First-principles data

DFT (r2SCAN) predicts that CsHS2O7 in P-1 has a K/μ of 2.01, a longitudinal speed of sound of 2.60 km/s, a speed of sound (transverse waves) of 1.42 km/s, a mean acoustic wave velocity of 1.59 km/s, a Debye temperature (Θ<sub>D</sub>) of 187 K and a κ<sub>ph</sub>,min of 0.48 W m-1 K-1.